First-principles data

Compound & Symmetry & System & Method & Remark & Formation energy [eV] & lab value \\
\hline
Ta2Si & I4/mcm & neutral Si vacancy, 24-atom cell, Si-rich & DFT (LDA) & - & 3.57 & - \\
trigonal Te & P3221 & neutral Te vacancy, under +1% of biaxial strain in the (0001) plane, 27-atom cell, from the pure elements & PBE+D3(BJ) & doubtful & 1.26 & Te (P3121): vacancy formation energy 0.8 eV (single crystal, approximate, from quenched-in acceptor concentration attributed to vacancies, quenching) \\
ordered Cd$_{0.75}$Zn$_{0.25}$S$_{0.75}$Se$_{0.25}$ & P3m1, trigonal & neutral S vacancy defect ($\mathrm{Vac_{S}}$) (site 3 of 3), 32-atom cell, chemical potentials of the pure elements & DFT-PBE & - & 2.75 & - \\
NbWS4 & P-6m2 & neutral Nb vacancy, 24-atom cell, from the pure elements & PET-MAD-S 1.6 (machine-learned potential) & doubtful: it includes the strain energy of another functional's geometry & 5.90 & - \\
SnSi7C8 & F-43m & neutral H interstitial, 32-atom cell, from the pure elements & DFT-PBE & doubtful: it includes the strain energy of another functional's geometry & 2.84 & - \\
indium manganese iron oxide In$_{2}$MnFeO$_{6}$ & P$\bar{6}$m2, hexagonal & neutral O vacancy defect ($\mathrm{Vac_{O}}$) (next to 3 Fe), 30-atom cell, chemical potentials of the pure elements & DFT-PBE & not the ground state & 2.80 & - \\
thorium cobalt silicide ThCoSi$_{3}$ & I4mm, tetragonal & neutral Th-on-Co antisite defect ($\mathrm{Th_{Co}}$), 25-atom cell, chemical potentials of the pure elements & MACE-MPA-0 (machine-learned potential) & - & 6.92 & - \\
ordered Mg$_{0.375}$Cd$_{0.125}$Zn$_{0.5}$O & Pm, monoclinic & neutral Mg vacancy defect ($\mathrm{Vac_{Mg}}$) (site 3 of 3), 32-atom cell, chemical potentials of the pure elements & DFT (r2SCAN) & doubtful: it includes the strain energy of another functional's geometry & 8.83 & - \\
tantalum tungsten nitride TaW$_{2}$N$_{3}$ & P$\bar{6}$m2, hexagonal & neutral Ta-on-W antisite defect ($\mathrm{Ta_{W}}$), 24-atom cell, chemical potentials of the pure elements & DFT (LDA) & doubtful: it includes the strain energy of another functional's geometry & -2.41 & - \\
ordered W$_{0.5}$Mo$_{0.5}$SSe & P$\bar{6}$m2, hexagonal & neutral Mo vacancy defect ($\mathrm{Vac_{Mo}}$), 24-atom cell, chemical potentials of the pure elements & DFT (LDA) & doubtful: it includes the strain energy of another functional's geometry & 6.99 & - \\
ordered MgSn$_{0.5}$Ge$_{0.5}$O$_{3}$ & R3, rhombohedral & neutral Mg vacancy defect ($\mathrm{Vac_{Mg}}$) (site 1 of 2), 40-atom cell, chemical potentials of the pure elements & PET-OMat-S+D3(BJ) (machine-learned potential) & - & 8.86 & - \\
rhombohedral graphite (C) & R-3m & neutral O interstitial, 32-atom cell, from the pure elements & SevenNet-0 (machine-learned potential) & doubtful: it includes the strain energy of another functional's geometry & 1.89 & - \\
ordered Hf$_{0.5}$Ti$_{0.5}$O$_{2}$ & Pmc2$_{1}$, orthorhombic & neutral Hf vacancy defect ($\mathrm{Vac_{Hf}}$), 24-atom cell, chemical potentials of the pure elements & DFT (LDA) & doubtful: it includes the strain energy of another functional's geometry & 15.80 & - \\
NbSiC2 & R3m & neutral Si-on-C antisite (next to 3 Nb and 1 Si), 28-atom cell, from the pure elements & DFT (r2SCAN) & - & 2.54 & - \\
ordered InP$_{0.5}$As$_{0.5}$ & P$\bar{4}$m2, tetragonal & neutral In interstitial ($\mathrm{In_{i}}$), 32-atom cell, chemical potentials of the pure elements & revPBE & doubtful: it includes the strain energy of another functional's geometry & 3.00 & - \\
ordered ZrSSe$_{0.5}$Te$_{0.5}$ & - & neutral S vacancy defect ($\mathrm{Vac_{S}}$) (site 2 of 2) in a sheet, 36-atom cell, chemical potentials of the pure elements & DFT (r2SCAN) & doubtful: it includes the strain energy of another functional's geometry & 3.77 & - \\
potassium zinc phosphide KZnP & P6$_{3}$/mmc, hexagonal & neutral Zn interstitial ($\mathrm{Zn_{i}}$), referenced to the elemental phases, 24 atoms per supercell, biaxial ε$_{∥}$ = -1% in (0001) & PET-OMat-S (machine-learned potential) & - & 2.26 & - \\
ordered Hf$_{0.8}$Ti$_{0.2}$N & R$\bar{3}$m, rhombohedral & neutral Hf vacancy defect ($\mathrm{Vac_{Hf}}$) (site 2 of 2), 30-atom cell, chemical potentials of the pure elements & MACE-MPA-0 (machine-learned potential) & - & 2.43 & - \\
tin silicide SnSi$_{5}$ & P3m1, trigonal & neutral Si vacancy defect ($\mathrm{Vac_{Si}}$) (site 2 of 5), Sn-rich environment, 24 atoms per supercell & PET-OMat-S (machine-learned potential) & - & 3.29 & - \\
CoNi3Si8 & Pmmm & neutral Ni vacancy (site 1 of 2), 24-atom cell, from the pure elements & PET-OMat-S (machine-learned potential) & - & 2.35 & - \\
Zn3BN3 & P4/mmm & neutral N vacancy (6-fold site), 28-atom cell, from the pure elements & DFT-PBE & - & 1.18 & - \\
ordered Hg$_{0.5}$Zn$_{0.5}$Te & P3m1, trigonal & neutral Hg vacancy defect ($\mathrm{Vac_{Hg}}$), 36-atom cell, chemical potentials of the pure elements & PET-OMAD-S (machine-learned potential) & - & 1.20 & - \\
ordered In$_{0.5}$Ga$_{0.5}$AlO$_{3}$ & R3, rhombohedral & neutral In vacancy defect ($\mathrm{Vac_{In}}$), 40-atom cell, chemical potentials of the pure elements & DFT-PBE & - & 7.45 & - \\
Sn2SSe & Pmn21 & neutral S-on-Se antisite, 32-atom cell, from the pure elements & SevenNet-0 (machine-learned potential) & doubtful: it includes the strain energy of another functional's geometry & 0.02 & - \\
stannite-type Cu$_{2}$CdSnSe$_{4}$ & - & neutral Sn vacancy defect ($\mathrm{Vac_{Sn}}$), 32-atom cell, chemical potentials of the pure elements & PET-OMat-S (machine-learned potential) & - & 2.79 & - \\
ordered Ga$_{0.25}$Al$_{0.75}$Sb & P1, triclinic & neutral Sb-on-Al antisite defect ($\mathrm{Sb_{Al}}$) (site 3 of 3), 32-atom cell, chemical potentials of the pure elements & MACE-MPA-0 (machine-learned potential) & - & 1.14 & - \\
ordered Cd$_{0.2}$Zn$_{0.8}$Se & Cm, monoclinic & neutral Se vacancy defect ($\mathrm{Vac_{Se}}$) (site 3 of 5), 30-atom cell, chemical potentials of the pure elements & PBE+D3(BJ) & doubtful: it includes the strain energy of another functional's geometry & 3.43 & - \\
zinc indium sulfide ZnIn$_{2}$S$_{4}$ & - & neutral Zn vacancy defect ($\mathrm{Vac_{Zn}}$) in a sheet, 28-atom cell, chemical potentials of the pure elements & PW91 & doubtful & 3.60 & - \\
wurtzite CuI & P6$_{3}$mc, hexagonal & neutral interstitial H ($\mathrm{H_{i}}$), I-rich environment, 36 atoms per supercell & LAK & doubtful: it includes the strain energy of another functional's geometry & 1.27 & - \\
ordered TaW$_{0.5}$Mo$_{0.5}$C$_{2}$ & Amm2, orthorhombic & neutral Ta vacancy defect ($\mathrm{Vac_{Ta}}$) (site 1 of 2), 24-atom cell, chemical potentials of the pure elements & DFT-PBE & doubtful: it includes the strain energy of another functional's geometry & 4.81 & - \\
lanthanum manganese antimonide La$_{2}$MnSb$_{4}$ & P$\bar{4}$m2, tetragonal & neutral La interstitial ($\mathrm{La_{i}}$), 28-atom cell, chemical potentials of the pure elements & DFT-PBEsol & - & 0.79 & - \\
Rb & Im$\bar{3}$m, cubic & neutral interstitial H ($\mathrm{H_{i}}$), 32-atom cell, chemical potentials of the pure elements & DFT-PBEsol & - & -0.01 & - \\